compound & symmetry & case & functional & remark & electron affinity [eV] & experiment \\
\hline
HgZn$_2$Te$_3$(010) surface & Cc, No. 9 & 19.8 Å film & DFT (r2SCAN) & - & 3.99 & - \\
matlockite-type BaFI(100) surface & - & 9.2 Å film & DFT-PBEsol & - & 1.48 & - \\
NaCoF$_3$(100) surface & Pnma, No. 62 & 5.6 Å film & hybrid DFT (HSE06) & not the ground state & 2.17 & - \\
Hf$_3$TiS$_4$Se$_4$ & Cm, No. 8 & sheet, 1 layer & HSE06+D3 & - & 5.14 & - \\
ZnTiO$_3$(110) surface & P-1, No. 2 & 11.7 Å film & optB86b-vdW & - & 3.31 & - \\
GaAlSe$_3$ & - & sheet & HSE12s & - & 4.36 & - \\
InGa$_2$AlO$_6$(110) surface & C2/c, No. 15 & 13.0 Å film & r²SCAN+rVV10 & - & 4.38 & - \\
CaO(10-10) surface & P6$_3$/mmc, No. 194 & 10.3 Å film & DFT (r2SCAN) & - & 1.09 & CaO (Fm-3m): electron affinity 0.8 eV (approximate) \\
CuF3 & C2/m & sheet, 2 layers & DFT (LDA) & - & 8.86 & - \\
B-Ta$_2$O$_5$(001) surface & - & 13.4 Å film & hybrid DFT (HSE06) & - & 5.25 & Ta2O5 (phase not stated): electron affinity 3.3 eV \\
InGa$_2$Al$_3$P$_6$(100) surface & C2, No. 5 & 11.7 Å film & r²SCAN+D4 & - & 4.29 & - \\
MgHg$_2$Zn$_2$Se$_5$(100) surface & I-4m2, No. 119 & 4.2 Å film & hybrid DFT (HSE06) & - & 3.59 & - \\
BaYCuSe3 & P21/m & (010) surface, 4.1 Å film & vdW-DF-C09 & - & 2.51 & - \\
W2Mo3Se10 & Cm & sheet, 2 layers & rVV10 & doubtful & 3.99 & - \\
ThNF(10-10) surface & R-3m, No. 166 & 6.9 Å film & r²SCAN+SOC & - & 2.43 & - \\
Cd$_3$ZnSTe$_3$(11-20) surface & R3m, No. 160 & 4.4 Å film & DFT (r2SCAN) & - & 3.28 & - \\